Calculated properties

Compound & Symmetry & Method & Remark & Formation energy [eV/atom] \\
\hline
MgCuAgI4 & I-4 & DFT (r2SCAN) & - & -0.78 \\
CCuNb$_{2}$S$_{2}$ & P3m1, no. 156 & SevenNet-0 (machine-learned potential) & - & -0.71 \\
Cl$_{2}$N$_{3}$Se$_{2}$V & P$\bar{1}$, no. 2 & r2SCAN+D3(BJ) & - & -0.22 \\
Al$_{2}$As$_{2}$GaSb & Imm2, no. 44 & DFT-PBEsol & - & -0.29 \\
ordered Ba$_{0.5}$Ca$_{1.5}$LaNbO$_{6}$ & Pm, no. 6 & hybrid DFT (HSE06) & - & -3.14 \\
BaPd$_{2}$Ga intermetallic & Pmmn, no. 59 & hybrid DFT (HSE06) & doubtful: it includes the strain energy of another functional's geometry & -0.84 \\
Mg3SiS & Imma & DFT-PBEsol & - & -0.46 \\
CuInSeS & P1 & DFT (LDA) & doubtful: it includes the strain energy of another functional's geometry & -0.49 \\
Cd$_{2}$IP$_{3}$ & C2/c, no. 15 & PET-OMat-S+D3(BJ) (machine-learned potential) & - & -0.30 \\
Ni$_{3}$AuSn$_{6}$ intermetallic & R$\bar{3}$m, no. 166 & DFT-PBEsol & - & -0.26 \\
ordered Ga$_{1.5}$Al$_{0.5}$Se$_{0.5}$Te$_{2.5}$ & Cm, no. 8 & DFT (LDA) & doubtful: it includes the strain energy of another functional's geometry & -0.34 \\
Al8As3PSb4 & R-3m & DFT (r2SCAN) & - & -0.11 \\
GeTe$_{3}$Ti & R$\bar{3}$, no. 148 & r2SCAN+D3(BJ) & doubtful & -0.46 \\
Ac4Cd4As3PO4 & I4mm & DFT (r2SCAN) & - & -2.04 \\
tin telluride (SnTe$_{5}$) & P2/m, no. 10 & r2SCAN+D3(BJ)-ATM & - & -0.05 \\
MgPdF6 & R-3 & DFT (r2SCAN) & - & -2.36 \\
PdNi2B & Cmcm & DFT (r2SCAN) & - & -0.20 \\
ordered Cd$_{0.25}$Hg$_{0.25}$Zn$_{0.5}$Se & Pm, no. 6 & WC & doubtful: it includes the strain energy of another functional's geometry & -0.52 \\
ordered Sn$_{0.75}$Si$_{0.25}$O$_{2}$ & Immm, no. 71 & DFT-PBEsol & - & -1.95 \\
hafnium titanium carbide (Hf$_{2}$TiC$_{2}$) & C2/m, no. 12 & DFT (LDA) & doubtful: it includes the strain energy of another functional's geometry & -0.81 \\
beryllium zinc tin arsenide (BeZnSn$_{2}$As$_{4}$) & I$\bar{4}$, no. 82 & DFT-PBEsol & - & -0.15 \\
ordered In$_{0.5}$Al$_{0.5}$S & Pnma, no. 62 & DFT (LDA) & doubtful: it includes the strain energy of another functional's geometry & -0.92 \\
FeCo$_{5}$Pt$_{4}$ intermetallic & Amm2, no. 38 & PET-OMat-S (machine-learned potential) & - & -0.01 \\
Ba$_{4}$HfO$_{12}$RuSn$_{2}$ & R$\bar{3}$m, no. 166 & DFT (r2SCAN) & - & -2.68 \\